An O atom (bonded to 3 Ga; 2.41 Å from the defect) at an O vacancy holding two H (charge +2; as one H on metal and a hydroxyl; the missing O was bonded to 4 Ga; nearest metals Ga at 1.8 Å, Ga at 2.1 Å, Ga at 2.2 Å, Ga at 2.4 Å and Ga at 3.3 Å) in amorphous form of Ga2O3 was studied in r²SCAN (remark: such values missed their lab check; a learned potential made the glass), where its quadrupole coupling C_Q of ¹⁷O equals 5.33 MHz and its field-gradient asymmetry η equals 0.65.
Within r²SCAN, Al on Si's site next to P on Si's site in HfSiO4 (space group I41/amd) (charge 0, Cs symmetry, local vibrational mode: the only one) (remark: may lie within the host's longitudinal optical band) is found to have a share of the mode's kinetic energy (on the defect's P) of 0.28, a share of the mode's kinetic energy (on an O 1.54 Å from the defect's P, the highest in share of 4 such) of 0.12, a share of the mode's kinetic energy (on an O 1.54 Å from the defect's P, the 2nd highest in share of 4 such) of 0.12, a share of the mode's kinetic energy (on an O 1.54 Å from the defect's P, the 3rd highest in share of 4 such) of 0.10, a share of the mode's kinetic energy (on an O 1.54 Å from the defect's P, the 4th highest in share of 4 such) of 0.09 and an angle of the motion from the c axis (for the defect's P) of 1 degrees.
Within PBEsol + Boltzmann transport with a constant relaxation time, RhLa (space group Cmcm) (r2SCAN structure, axes a < c < b) (remark: the same calculation in r2SCAN missed its lab check on Hall coefficients for a constant mean free path) is found to have an ordinary weak-field Hall coefficient at 295 K (negative if electron-like) (field along a) of -5.21 ×10⁻¹⁰ m³/C, an ordinary weak-field Hall coefficient at 295 K (negative if electron-like) (field along b) of 6.45 ×10⁻¹⁰ m³/C, an ordinary weak-field Hall coefficient at 295 K (negative if electron-like) (field along c) of -25.4 ×10⁻¹⁰ m³/C and an ordinary weak-field Hall coefficient at 295 K (negative if electron-like) (averaged over directions) of -8.06 ×10⁻¹⁰ m³/C.
tetragonal (P4mm) BaTiO3(001) sandwiched between SrO-terminated SrRuO3(001) electrodes under short-circuit conditions (17 cation planes thick, ending in TiO2, cubic perovskite SrRuO3 strained to fit the film, abrupt single-domain model, with Al in place of all the outermost cations at its top interface, polarized toward the top interface) was studied in RPBE on r2SCAN+rVV10 geometries (remark: not checked against measurements; sensitive to spin), where its out-of-plane electric field in the film (negative if it opposes the polarization) equals -0.1 MV/cm.
Within LDA, polar orthorhombic (Pca21) Hf0.5Zr0.5O2 with Gd on 6.25% of the cation sites and Ta on 6.25% of the cation sites (stress-free, one quasi-random Hf14Zr14Gd2Ta2O64 cell, uniform polarization reversal with oxygen crossing the cation planes, through Pbcm) (remark: the same calculation in r2SCAN+rVV10 missed its lab check; real films switch at far lower fields) is found to have an intrinsic coercive field from the path's steepest slope (forward) of 17.0 MV/cm and an intrinsic coercive field from the path's steepest slope (backward) of 17.0 MV/cm.
An S atom (in a molecule with no bond to the surface; bonded to 3 O and C) of intact adsorbed MeSO3H on amorphous SiO2 with 4.1 OH groups/nm² (coverage 0.69 per nm²) was studied in r2SCAN ΔSCF on r2SCAN+rVV10 geometries (remark: not checked against measurements; one small patch, and a learned potential made the glass; the surface is metastable, as it has a lower form), where its core-level S 2p3/2 binding-energy shift (relative to S bonded to 3 O and C in gaseous MeSO3H) equals -0.56 eV, its initial-state part of the S 2p3/2 shift (relative to S bonded to 3 O and C in gaseous MeSO3H) equals 0.36 eV and its final-state (screening) part of the S 2p3/2 shift (relative to S bonded to 3 O and C in gaseous MeSO3H) equals -0.92 eV.
the H + Zn system (two neutral atoms in free space) (lowest electronic state found, head-on collision, by centre-of-mass energy) was studied in scalar-relativistic ωB97M-V (remark: not checked against measurements), where its distance of closest approach (at 1 eV) equals 1.150 Å, its distance of closest approach (at 3 eV) equals 1.036 Å, its distance of closest approach (at 10 eV) equals 0.845 Å, its distance of closest approach (at 30 eV) equals 0.636 Å, its distance of closest approach (at 100 eV) equals 0.428 Å and its distance of closest approach (at 300 eV) equals 0.2841 Å.
Within PBE0-D3(BJ), the gas-phase reaction NbI3 → NbI2 + I (remark: not checked against measurements) is found to have a reaction enthalpy at 298 K of 284.0 kJ/mol and a reaction entropy at 298 K and 1 bar of 120 J/(mol K).
tin on the Al sublattice at the Σ3 (112)[1-10] symmetric tilt grain boundary in NiAl with the CsCl structure (1.24 solute atoms per nm²) was studied in r²SCAN (remark: not checked against measurements), where its segregation energy from the same sort of site in bulk NiAl (negative if bound) (most stable site) equals -0.32 eV.
LuZn3 (space group Pnma) (r2SCAN structure, axes b < a < c) was studied in PBEsol + Boltzmann transport with a constant mean free path (remark: the same calculation in r2SCAN missed its lab check; a component's sign depends on the scattering that is assumed), where its ordinary weak-field Hall coefficient at 295 K (negative if electron-like) (field along a) equals 2.44 ×10⁻¹⁰ m³/C, its ordinary weak-field Hall coefficient at 295 K (negative if electron-like) (field along b) equals 0.063 ×10⁻¹⁰ m³/C, its ordinary weak-field Hall coefficient at 295 K (negative if electron-like) (field along c) equals 5.95 ×10⁻¹⁰ m³/C and its ordinary weak-field Hall coefficient at 295 K (negative if electron-like) (averaged over directions) equals 2.82 ×10⁻¹⁰ m³/C.
The reaction Si-C + H2 → Si-H + H-C of one molecule with one Si-C bond in SiCO glass without hydrogen (carbon content 9 at.%, represented by Si42C10O64) (at one 1.92 Å bond picked as typical, with the attacked Si bonded to 2 O and 2 C, and the leaving C to 4 Si at angles of 100°, 110° and 113° to the bond, at the transition state) was studied in r2SCAN+rVV10 (remark: the glass is a bond-switching model; other bonds change too), where its Bader charge of the attacked Si equals 3.00 e, its Bader charge of the leaving C equals -2.34 e, its Bader charge of the molecule's attacking H equals -0.45 e and its Bader charge of the transferred H equals 0.05 e.
wurtzite Al0.75Sc0.25N with 8.33% Mg and 8.33% Ti on the cation sublattice (stress-free, one quasi-random Al28Sc12Ti4Mg4N48 cell) was studied in r2SCAN+rVV10, where its density equals 3.385 g/cm³, its effective polar phonon frequency (perpendicular to c) equals 609 cm-1 and its effective polar phonon frequency (along c) equals 482 cm-1.
single Cr atom on freestanding 1T-TiS2 monolayer with one S vacancy in the top S layer was studied in HSE06+rVV10 on r2SCAN+rVV10 geometries (remark: the same calculation in r2SCAN+rVV10 missed its lab check), where its energy relative to the free atom (at the transition state for passing through) equals -0.83 eV and its energy relative to an adatom on the pristine sheet (at the transition state for passing through) equals 1.90 eV.
Within harmonic transition-state theory on r2SCAN+rVV10//rev-vdW-DF2, hfac* + NH3* → Hhfac* + NH2* on Cu(111) (Hhfac: hexafluoroacetylacetone (enol), hfac: hexafluoroacetylacetonate) (remark: the same calculation in rev-vdW-DF2 missed its lab check on barriers) is found to have a log10 of the backward rate constant in s⁻¹ (300 °C, per site at unit coverages) of 12.5.
An In atom (bonded to 6 O; 3.66 Å from the defect) at an O vacancy (charge +2; the missing O was bonded to 4 In; nearest metals In at 2.3 Å, In at 2.3 Å, In at 2.3 Å, In at 2.5 Å and In at 3.3 Å) in amorphous In-Zn oxide (In:Zn = 1:1) was studied in r²SCAN (remark: not checked against measurements; a learned potential made the glass; the structure isn't a minimum in HSE06; includes a lasting rearrangement of the glass; without the cell's charged background, about 0.2 eV higher per unit of positive charge; with the core hole its sign may differ), where its initial-state In 1s binding-energy shift (relative to its element's mean in the defect-free film) equals 0.06 eV and its initial-state In 1s binding-energy shift (relative to the same atom without the defect) equals 0.03 eV.
Within scalar-relativistic CCSD(T), the As + Tc system (two neutral atoms in free space) (lowest electronic state found, head-on collision, by centre-of-mass energy) (remark: not checked against measurements; less sure, as one determinant describes the pair poorly) is found to have a distance of closest approach (at 100 eV) of 1.107 Å.
Within RPBE//rev-vdW-DF2, the reaction Al(N(CH3)2)3F* → Al(N(CH3)2)3* + F* on Al-terminated RuAl(100) (remark: this method puts whole depositions too far uphill) is found to have a reaction energy (each species adsorbed separately) of -0.08 eV.
The reaction H(surface) + HF(g) → F(surface) + H2(g) on H-terminated Si(111) surface, one H atop each top Si atom, after F substitution of 5.2 H nm⁻² (1.15 nm² cell) was studied in rev-vdW-DF2//r2SCAN+rVV10 (remark: r2SCAN+rVV10 missed its lab check on metals), where its mean reaction energy (from zero up to this coverage) equals -0.95 eV and its mean reaction energy (from 2.6 per nm² up to this coverage) equals -0.93 eV.
Within r2SCAN-D4//ωB97X-D3(BJ), the reactant complex of the gas-phase protolysis MoOCl4 + (CH3)3CNH2 → MoO((CH3)3CNH)Cl3 + HCl (singlet) (remark: not checked against measurements) is found to have an enthalpy at 298 K relative to the separated reactants of -84.6 kJ/mol.
an O vacancy binding two H atoms in amorphous In-Zn-O (In:Zn = 2:1) (mean over sites) was studied in HISS + transition-state theory with r2SCAN prefactors (remark: a learned potential made the glass; not checked against measurements; in r2SCAN it would probably ionise first at some sites), where its log10 of the lowest-barrier hop's rate per second (charge 0, H moves among the metals, at 100 °C) equals -0.4, its log10 of the lowest-barrier hop's rate per second (charge 0, H moves among the metals, at 250 °C) equals 3.5 and its log10 of the lowest-barrier hop's rate per second (charge 0, H moves among the metals, at 400 °C) equals 5.6.
Within r2SCAN+rVV10, tetragonal (P42/nmc) Hf0.5Zr0.5O2 with La on 6.25% of the cation sites and compensating vacancies on 1.56% of the O sites (clamped to the polar phase's (001) plane at -3% biaxial strain, in its own lowest orientation, one quasi-random Hf15Zr15La2O63 cell) (remark: the tetragonal cell is distorted, and is tetragonal only on average) is found to have a mean Bader charge of La of 2.14 e, a mean Bader charge of Hf of 2.72 e, a mean Bader charge of Zr of 2.69 e and a mean Bader charge of O of -1.35 e.
Within ωB97X-D3(BJ), gaseous SnMe(NH2)2 (name: diamido(methyl)tin) is found to have a Hirshfeld charge on the Sn atom of 0.44 e, a Hirshfeld charge on the methyl ligand of -0.10 e, a Hirshfeld charge on each amido ligand of -0.17 e, a Hirshfeld spin population on the Sn atom of 0.58, a Hirshfeld spin population on the methyl ligand of 0.15 and a lowest Hirshfeld spin population on one amido ligand of 0.12.
One He atom in organosilicate glass (SiCOH) with 25% of the bridging O atoms replaced by CH2 (Si32C16O48H32 supercell) (at one cell's bottleneck, in a ring of 8 Si, 2 C and 6 O atoms, centred 1.22 Å from the nearest atom of the undisturbed glass, closest contact He to H 2.13 Å) was studied in transition-state theory on r2SCAN+rVV10 (remark: not checked against measurements; the glass is a bond-switching model; uncertain by an order of magnitude or more; a real film may be far more permeable), where its log10 of the permeability in mol/(m s Pa) (that cell's, dilute gas, 25 °C) equals -16.2, its log10 of the permeability in mol/(m s Pa) (that cell's, dilute gas, 200 °C) equals -14.9 and its log10 of the permeability in mol/(m s Pa) (that cell's, dilute gas, 400 °C) equals -14.2.
the gas-phase dissociation Cu(NMe2)2 → Cu(NMe2) + NMe2 was studied in r2SCAN-D4//ωB97X-D3(BJ) (remark: not checked against measurements), where its bond dissociation energy at 0 K equals 3.01 eV.
the gas-phase dissociative electron attachment e⁻ + CH2BrI → CH2I + Br⁻ was studied in B2GP-PLYP-D3(BJ)//ωB97X-D3(BJ) (remark: not checked against measurements), where its thermochemical threshold energy at 0 K equals -0.54 eV.
Within DD-RSH-CAM, a Mo_i center in ferroelectric lithium metatantalate (space group R3c) (remark: a lower state may be missing; a further charge may be stable; the guest may have taken a host atom's site; this method missed its lab check) is found to have a highest stable charge of 6 e.
Within r2SCAN with semicore states, an O atom (bonded to 2 In and 2 Zn at 2.02 to 2.23 Å) in amorphous mixed oxide of indium, gallium and zinc in the atomic proportions 3:1:2 (defect-free, quenched sample 2) (remark: such values missed their lab check; a learned potential made the glass) is found to have a quadrupole coupling C_Q of ¹⁷O of 3.98 MHz.
Within r2SCAN with HSE06 band edges, Zr on Ga's site in ZnInGaO4 (space group R3m) (in the growth that favours it most, with chemical potentials relative to the elements of -5.1 eV for Zr and -0.8 eV for Ga) (remark: not checked against measurements) is found to have a formation energy with Fermi level at valence band top (charge +1) of -1.85 eV and a formation energy with Fermi level in mid gap of -0.33 eV.
Within CCSD(T)//ωB97X-D3(BJ), the homogeneous gas-phase protolytic reaction between TaF5 and HCOOH producing Ta(HCOO)F4 and HF (remark: the same calculation in ωB97M-V missed its lab check on transition metals' reaction enthalpies) is found to have a reaction enthalpy at 298 K of -11.8 kJ/mol.
Within DD-RSH-CAM, a B_W center in 2H-tungsten(IV) selenide is found to have a distance from the B atom to its nearest neighbour, Se (charge 0) of 2.03 Å, a displacement of the B atom from the lattice site (charge 0) of 0.90 Å, a distance from the B atom to its nearest neighbour, Se (charge -1) of 2.04 Å, a displacement of the B atom from the lattice site (charge -1) of 0.87 Å, a distance from the B atom to its nearest neighbour, Se (charge -2) of 2.02 Å and a displacement of the B atom from the lattice site (charge -2) of 0.84 Å.
CH3NH2(a) → CH3NH(a) + H(a) on NiSi(111)-Ni/Si was studied in rev-vdW-DF2 (remark: not checked against measurements), where its reaction energy (each species adsorbed separately) equals -0.37 eV.
Within optB88-vdW//r2SCAN+rVV10, the reaction O-H* + MoO2Cl2 → O-MoO2Cl* + HCl at a full inhibitor layer of hexanethiol (bound by HexSH + OH* → C6H13S* + H2O; 4.5 per nm²), less one molecule per cell, on amorphous Al2O3 with 7.2 OH/nm² (1.11 nm² cell) (remark: not checked against measurements; from a constrained structure, not a true saddle; one patch of a glass that a learned potential made; the slab has a lower form) is found to have a transition-state energy (relative to the separated reactants) of 0.32 eV and an activation barrier (from the adsorbed state) of 0.96 eV.